Fe2Co4PdPt5 (space group Cm); DFT (PBEsol); avg. distance from Pd to its 12 NNs 2.702 Å; avg. distance from Pt to its 12 NNs 2.687 Å
triclinic Fe3Ni2PdPt (space group P-1, no. 2); DFT (PBEsol); avg. distance from Pd to its 12 NNs 2.593 Å
triclinic Co4Fe2Ni3Pd (space group P1, no. 1); DFT (PBEsol); avg. distance from Pd to its 12 NNs 2.529 Å
Zr2PdPtGe2 (space group Pmc21); r2SCAN meta-GGA; avg. distance from Pd to its 12 NNs 2.883 Å
triclinic Fe6Ni4Pd3Pt (space group P1, no. 1); DFT (PBEsol); avg. distance from Pd to its 12 NNs 2.591 Å
orthorhombic AuCu2Pd2 (space group Cmcm, no. 63); r2SCAN meta-GGA; avg. distance from Pd to its 12 NNs 2.730 Å
monoclinic Fe4Ni10PdPt (space group P2/m, no. 10); r2SCAN meta-GGA; avg. distance from Pd to its 12 NNs 2.568 Å; avg. distance from Pt to its 12 NNs 2.572 Å
Cr2Pd3Pt3 (space group Fmmm); DFT (PBEsol); avg. distance from Pd to its 12 NNs 2.718 Å
orthorhombic InPd6Pt2 (space group Immm, no. 71); r2SCAN meta-GGA; avg. distance from Pd to its 12 NNs 2.793 Å
monoclinic Ag5Mg4PdPt2 (space group Cm, no. 8); r2SCAN meta-GGA; avg. distance from Pd to its 12 NNs 2.883 Å; avg. distance from Ag to its 12 NNs 2.871 Å
orthorhombic Fe2Mn2Ni6PdPt5 (space group Fmm2, no. 42); DFT (PBEsol); avg. distance from Pd to its 12 NNs 2.615 Å
monoclinic PdRhRu12 (space group P2/m, no. 10); r2SCAN meta-GGA; avg. distance from Pd to its 12 NNs 2.713 Å; avg. distance from Rh to its 12 NNs 2.703 Å
WPd2Au2 (space group Cm); r2SCAN meta-GGA; avg. distance from Pd to its 12 NNs 2.821 Å; avg. distance from Au to its 12 NNs 2.830 Å